Simulation summary

formula & symmetry & theory & result & expt. \\
\hline
Ni3FeSe4 & P-43m & DFT-r2SCAN & ρ$_{calc}$ 5.86 g/cm^3; energy relative to competing phases 37 meV atom⁻¹; cohesive energy (E$_{coh}$) 3.92 eV/atom; D(E$_{F}$) 0.53 per eV per atom & - \\
intermetallic Y$_{2}$Ga$_{7}$ & P-3m1 & DFT-r2SCAN & ρ$_{calc}$ 6.51 g/cm^3; energy relative to competing phases 32 meV atom⁻¹; cohesive energy (E$_{coh}$) 3.62 eV/atom; D(E$_{F}$) 0.29 per eV per atom & - \\
Mg5Ni9P7 & P-6 & DFT-r2SCAN & ρ$_{calc}$ 5.36 g/cm^3; energy relative to competing phases 3 meV atom⁻¹; cohesive energy (E$_{coh}$) 4.17 eV/atom; D(E$_{F}$) 0.48 per eV per atom & - \\
Ti2Sn3 & Cmce & DFT-r2SCAN & ρ$_{calc}$ 7.17 g/cm^3; energy relative to competing phases -12 meV atom⁻¹; cohesive energy (E$_{coh}$) 4.13 eV/atom; D(E$_{F}$) 0.39 per eV per atom & - \\
In$_{5}$P$_{3}$S$_{3}$ & Cm & r2SCAN+rVV10 & ρ$_{calc}$ 4.44 g/cm^3; energy relative to competing phases 44 meV atom⁻¹; cohesive energy (E$_{coh}$) 3.51 eV/atom & - \\
magnesium zinc oxide (Mg$_{2}$ZnO$_{3}$) & P-3m1 & DFT-r2SCAN & ρ$_{calc}$ 4.75 g/cm^3; energy relative to competing phases 34 meV atom⁻¹; cohesive energy (E$_{coh}$) 4.73 eV/atom & - \\
V$_{2}$AlC MAX phase & - & DFT-r2SCAN & ρ$_{calc}$ 4.95 g/cm^3; energy relative to competing phases -43 meV atom⁻¹; cohesive energy (E$_{coh}$) 5.73 eV/atom; D(E$_{F}$) 0.59 per eV per atom & density = 4.81 g/cm³ (polycrystal) \\
thorium copper arsenide (ThCuAs$_{2}$) & P4/nmm & DFT-r2SCAN & ρ$_{calc}$ 9.15 g/cm^3; energy relative to competing phases 37 meV atom⁻¹; cohesive energy (E$_{coh}$) 4.80 eV/atom; D(E$_{F}$) 0.27 per eV per atom & - \\
magnesium gallium aluminum telluride (MgGaAlTe$_{4}$) & I-4 & DFT-r2SCAN & ρ$_{calc}$ 4.57 g/cm^3; energy relative to competing phases 1 meV atom⁻¹; cohesive energy (E$_{coh}$) 3.12 eV/atom & - \\
half-Heusler ScNiSb & F-43m & DFT-r2SCAN & ρ$_{calc}$ 6.67 g/cm^3; energy relative to competing phases -239 meV atom⁻¹; cohesive energy (E$_{coh}$) 4.73 eV/atom & - \\
titanium indium carbide (Ti$_{3}$InC$_{2}$) & P6$_{3}$/mmc & DFT-r2SCAN & ρ$_{calc}$ 5.84 g/cm^3; energy relative to competing phases -16 meV atom⁻¹; cohesive energy (E$_{coh}$) 6.16 eV/atom; D(E$_{F}$) 0.28 per eV per atom & - \\
CuIn$_{3}$P$_{2}$S$_{2}$ & P-4m2 & DFT-r2SCAN & ρ$_{calc}$ 4.73 g/cm^3; energy relative to competing phases 15 meV atom⁻¹; cohesive energy (E$_{coh}$) 3.46 eV/atom & - \\
niobium selenide (Nb$_{5}$Se$_{4}$) & I4/m & DFT-r2SCAN & ρ$_{calc}$ 7.60 g/cm^3; energy relative to competing phases 12 meV atom⁻¹; cohesive energy (E$_{coh}$) 5.50 eV/atom; D(E$_{F}$) 0.53 per eV per atom & - \\
lanthanum copper antimonide (La$_{4}$Cu$_{5}$Sb$_{8}$) & P4mm & r2SCAN+rVV10 & ρ$_{calc}$ 7.57 g/cm^3; energy relative to competing phases 25 meV atom⁻¹; cohesive energy (E$_{coh}$) 4.30 eV/atom; D(E$_{F}$) 0.19 per eV per atom & - \\
intermetallic MnCoAl & I4mm & DFT-r2SCAN & ρ$_{calc}$ 6.06 g/cm^3; energy relative to competing phases 29 meV atom⁻¹; cohesive energy (E$_{coh}$) 4.21 eV/atom; D(E$_{F}$) 0.18 per eV per atom & - \\
Ti$_{2}$Ge$_{3}$Si & Pmma & DFT-r2SCAN & ρ$_{calc}$ 6.05 g/cm^3; energy relative to competing phases 53 meV atom⁻¹; cohesive energy (E$_{coh}$) 4.70 eV/atom; D(E$_{F}$) 0.25 per eV per atom & - \\